DFT results

Formula & Symmetry & Case & Method & Result \\
\hline
trigonal GeBi2Ga2Te7 & P-3m1 & on the lattice of GeBi2Sb2Te7 & rVV10 & avg. NN distance rNN 3.029 Å; mean Ga-site bond distance (CN = 6) 3.055 Å \\
CrNbTe4 & - & sheet, +2% biaxial strain in its plane & GGA-PBE & avg. NN distance rNN 2.746 Å; distance between the outermost atomic planes 3.523 Å; shortest Cr nearest-neighbour distance 2.733 Å; longest Cr–neighbour distance in the first coordination sphere 2.735 Å \\
hexagonal caesium magnesium chloride & - & +1.5% uniaxial strain along [0001], other dimensions held & GGA-PBE & avg. NN distance rNN 2.767 Å; shortest Cl nearest-neighbour distance 2.527 Å; longest Cl–neighbour distance in the first coordination sphere 2.527 Å \\
ZrSnSe4 & - & sheet & DFT-LDA & avg. NN distance rNN 2.668 Å; distance between the outermost atomic planes 3.184 Å; length of lattice vector a 3.684 Å; unit cell dimension b 6.645 Å; mean Zr-site bond distance (CN = 6) 2.671 Å \\
monoclinic Ge7C & C2/m & +2.25% biaxial strain in the (001) plane, other dimensions held & GGA-PBEsol & avg. NN distance rNN 2.206 Å; shortest C nearest-neighbour distance 2.055 Å; longest C–neighbour distance in the first coordination sphere 2.131 Å \\
trigonal HfNbCr2Al2C2 & P3m1 & on the lattice of NbMoCr2Al2C2 & DFT-LDA & avg. NN distance rNN 2.152 Å; mean Hf-site bond distance (CN = 3) 2.181 Å \\
tetragonal Ba2ZrPbO6 & P4/mmm & on the lattice of Ba2TiPbO6 & GGA-PBEsol & avg. NN distance rNN 2.214 Å; mean Zr-site bond distance (CN = 6) 2.038 Å \\
monoclinic NaLiV2Se4 & P2/m & +1.5% uniaxial strain along [001], other dimensions held & GGA-PBEsol & avg. NN distance rNN 2.616 Å; shortest V nearest-neighbour distance 2.523 Å; longest V–neighbour distance in the first coordination sphere 2.603 Å \\
monoclinic TaTiMo2 & P2/m & on the lattice of TaWMo2 & GGA-PBE & avg. NN distance rNN 2.754 Å; mean Ti-site bond distance (CN = 8) 2.771 Å \\
berlinite (aluminium orthophosphate) & - & +1.6% biaxial strain in the (0001) plane, other dimensions held & GGA-PBEsol & avg. NN distance rNN 1.570 Å; shortest Al nearest-neighbour distance 1.745 Å; longest Al–neighbour distance in the first coordination sphere 1.748 Å \\
NbMoN2 & P63/mmc & +3% biaxial strain in the (0001) plane, other dimensions held & GGA-PBE & avg. NN distance rNN 2.219 Å; shortest N nearest-neighbour distance 2.192 Å; longest N–neighbour distance in the first coordination sphere 2.301 Å \\
VPtTe4 & P2/m & -3% biaxial strain in the (001) plane, other dimensions held & PBE+D3(BJ) & avg. NN distance rNN 2.665 Å; shortest Te nearest-neighbour distance 2.656 Å; longest Te–neighbour distance in the first coordination sphere 2.726 Å \\
tetragonal Pd2NCl & P42 & on the lattice of Pd2NBr & GGA-PBE & avg. NN distance rNN 1.997 Å; mean Cl-site bond distance (CN = 2) 2.451 Å \\
triclinic Na4CuPdF8 & P-1 & +2.4% biaxial strain in the (001) plane, other dimensions held & r²SCAN & avg. NN distance rNN 2.051 Å; shortest F nearest-neighbour distance 1.898 Å; longest F–neighbour distance in the first coordination sphere 1.988 Å \\
monoclinic HfNb5N6 & C2/m & -3.6% uniaxial strain along [100], other dimensions held & r²SCAN & avg. NN distance rNN 2.159 Å; shortest N nearest-neighbour distance 2.135 Å; longest N–neighbour distance in the first coordination sphere 2.345 Å \\
zinc-blende SiGe & F-43m & +2.25% shear strain between [110] and [001] & GGA-PBEsol & avg. NN distance rNN 2.387 Å; shortest Si nearest-neighbour distance 2.387 Å; longest Si–neighbour distance in the first coordination sphere 2.411 Å \\
orthorhombic YNiGe3 & Cmmm & on the lattice of YNiSi3 & GGA-PBEsol & avg. NN distance rNN 2.373 Å; mean Ge-site bond distance (CN = 3) 2.310 Å \\
WMoO6 & - & sheet, +0.75% biaxial strain in its plane & GGA-PBEsol & avg. NN distance rNN 1.780 Å; distance between the outermost atomic planes 6.281 Å; shortest W nearest-neighbour distance 1.697 Å; longest W–neighbour distance in the first coordination sphere 2.029 Å \\
Zn2SSe & P3m1 & -3.6% biaxial strain in the (0001) plane, other dimensions held & r²SCAN & avg. NN distance rNN 2.321 Å; shortest Se nearest-neighbour distance 2.365 Å; longest Se–neighbour distance in the first coordination sphere 2.403 Å \\
cubic AgAu2Sn & F-43m & on the lattice of AgCu2Sn & GGA-PBE & avg. NN distance rNN 2.777 Å; mean Au-site bond distance (CN = 8) 2.777 Å \\
monoclinic KBaFe4As4 & C2/m & +2.25% biaxial strain in the (100) plane, other dimensions held & GGA-PBEsol & avg. NN distance rNN 2.530 Å; shortest As nearest-neighbour distance 2.305 Å; longest As–neighbour distance in the first coordination sphere 2.351 Å \\
trigonal CdZnSSe & P3m1 & +3.6% uniaxial strain along [0001], other dimensions held & GGA-PBEsol & avg. NN distance rNN 2.474 Å; shortest S nearest-neighbour distance 2.427 Å; longest S–neighbour distance in the first coordination sphere 2.556 Å \\
HfGe2SiO8 & Pmm2 & on the lattice of HfGe2TiO8 & PBE+D3(BJ) & avg. NN distance rNN 1.870 Å; mean Si-site bond distance (CN = 4) 1.832 Å \\
RuCoNiSi6 & P3m1 & +2.25% shear strain between [0001] and [1-100] & GGA-PBEsol & avg. NN distance rNN 2.310 Å; shortest Co nearest-neighbour distance 2.259 Å; longest Co–neighbour distance in the first coordination sphere 2.346 Å \\